[HSE06] Hg₅ZnSe₅Te (space group #143), +1% biaxial strain parallel to (0001): calculated band gap = 0.2 eV
[LAK] TiVO₄ (space group #119), +0.75% biaxial strain parallel to (001): magnetic moment = 0.2 μB per atom
[PET-OMAD-S (machine-learned potential)] Ag₇Mg (space group #69) (remark: without LO-TO splitting): highest zone-center phonon = 229 cm⁻¹
[r2SCAN+D3(BJ)] GaSb₃S₃Te₃ (space group #6), uniaxial [010] strain of -1.5% (remark: doubtful): extinction coefficient at 589 nm = 2.894
[HSE06] CuB2GeO6 (space group R-3): largest spin moment on one atom = 0.833 μB
[SCAN] BaIrSn (space group #129): density of states within about 0.2 eV of the Fermi level = 0.590 states/eV per atom
[PBEsol] CsCdCoH₆ (space group #149): bulk modulus = 35 GPa
[PBEsol] Mo₃RuIrPt (space group #38), uniaxial [001] strain of -1.2%: volume = 15 Å³ per atom